Simulation summary

Compound	Space group	System	Theory	Remark	Result	measured
weberite-type La3TaO7	-	-	HSE06	-	computed band gap 5.09 eV	band gap = 4.6 eV (orthorhombic weberite)
La3Al	Pm-3m	-	r2SCAN	-	formation enthalpy -0.22 eV per atom	-
V3Si2O8	P21/c	-	r2SCAN+rVV10	-	volume per atom 10.8 Å3/atom	-
Li2CuCo2O6	C2/m	neutral oxygen vacancy (VO)	r2SCAN	-	M_tot(with vacancy) − M_tot(pristine) 0.50 μ_B	-
K2Re3S6	C2/c	carriers: electrons	HSE06 with spin-orbit coupling where it matters, over all directions	-	average electron effective mass 2.63 m_e	-
Cd8Zn24Se32Br	R3m	without spin polarization	r2SCAN	-	volume per atom 24.3 Å3/atom	-
Ga5As3Te3 (132) surface	Pmm2	-	r2SCAN	-	CH4 adsorption energy ΔE_ads in the molecular state from r2SCAN -0.06 eV	-
HgGa4Sb4Te	R3m	start: r²SCAN	GW (G0W0@r2SCAN)	-	computed band gap 0.46 eV	-
RhInSb (111) surface	F-43m	-	RPBE	-	E_ads(H) from RPBE -0.12 eV; OH adsorption energy (RPBE) 0.28 eV; ΔE_H* − ΔE_OH* from RPBE -0.40 eV	-
ZnInPS	R3m	-	HSE06+D3	-	computed band gap 1.77 eV	-
HgCd3Te4	P-43m	(100) surface, another cut	r2SCAN+rVV10	-	surface energy per unit area 0.44 J/m2	-
Sm2BiO2	I4/mmm	(101) surface	r2SCAN+rVV10	-	WF 3.95 eV	-
Rb2PtAs2	Cmcm	-	r2SCAN+rVV10	-	incompressibility 24 GPa	-
ordered InAs0.75P0.25	P-43m	interstitial iron (Fe_i)	the study of a defect (r2SCAN+rVV10, against HSE06's band edges)	-	defect formation energy E_f (EF at midgap, most favorable chemical potentials) 1.90 eV; formation energy of the interstitial with the Fermi level at midgap, referenced to the pure element 1.65 eV	-
AlSbO3	R3m	-	r2SCAN+rVV10	-	volume per atom 11.2 Å3/atom	-
Hf5CuSb3	P63/mcm	-	r2SCAN	-	shear modulus 73 GPa; Young's modulus (Y) 185 GPa	-
orthorhombic NaTaO3	Pnma	(010) surface	r2SCAN	may be polar	surface energy per unit area 1.79 J/m2	-
Mn24Ni5 (001) surface	C2	-	r2SCAN	-	WF 3.63 eV	-
NbPdTe2 (100) surface	P21/c	-	r2SCAN+rVV10	-	surface energy per unit area 0.21 J/m2	-
La3Ga5O12	Ia-3d	sodium on the lanthanum site (NaLa)	the study of a defect (r2SCAN, against HSE06's band edges, with one trapped carrier's self-interaction removed)	-	defect formation energy E_f (EF at midgap, most favorable chemical potentials) 1.41 eV; E_form (lowest-energy defect site, midgap EF, growth conditions favouring the defect) 1.41 eV	-
La3NiPt (201) surface	P21/m	without spin polarization	r2SCAN	-	WF 2.39 eV	-
Ti4C3O	R-3m	-	r2SCAN	-	volume per atom 10.1 Å3/atom	-
RbAgIn	P21/m	-	r2SCAN	-	net magnetization 0.00 μB/atom	-
Mg3Zn12SnTe16	I-4m2	-	HSEsol	-	net magnetization 0.00 μB/atom	-